Calculated properties

RuHf₂Zr (#99) | HSE06 | elastic stiffness coefficient c13 86.43 GPa | elastic stiffness coefficient c33 192.6 GPa | elastic stiffness coefficient c44 73.86 GPa | ν (Hill average) 0.271 | longitudinal sound speed in the polycrystalline material 4.482 km s⁻¹ | v_t (polycrystal) 2.514 km s⁻¹
Bi₂Hg₂RbCs (#99) | HSE06 | average volume per atom 39 A^3/atom
InRhBr₆ (#5) | r²SCAN+D3(BJ) | calculated E_g (direct) 1.927 eV
Nb5Mo3 (P4/mmm) | HSE06 | average volume per atom 17 A^3/atom
Al₂Au₃Ta (#123) | r²SCAN | average volume per atom 16 A^3/atom
Nb2TaMo (Pmmm) | LDA | near-Fermi-level density of states (DOS, window half-width ≈ 0.2 eV) 1.075 states/eV per atom | average electron speed at the Fermi level 5.644 10⁵ m/s
monoclinic NiP₂ (#15) | PBEsol (remark: without LO-TO splitting) | highest phonon wavenumber at q = 0 (without LO–TO splitting) 461 1/cm
MgTiZr2C (P4/mmm) | SCAN | near-Fermi-level density of states (DOS, window half-width ≈ 0.2 eV) 0.573 states/eV per atom
PbRhY (#129) | r²SCAN | average volume per atom 23 A^3/atom
Ge₄Si (#12) | r²SCAN | lattice parameter along the a axis 20.65 Å | b lattice parameter 3.976 Å | cell parameter along the c axis 5.620 Å | density ρ 4.766 g/cm3 | average nearest-neighbor distance 2.413 Å | angle between the a and c axes of the conventional cell 105.8 degrees
CdSn₂S₂Se (#156) | PET-MAD-S 1.6 (machine-learned potential) | softest optical mode frequency at q = 0 (negative if unstable) 35.18 1/cm
SnC (#156), ε_biax = +2.4% in the (0001) plane | r²SCAN (remark: doubtful) | ε(0) 14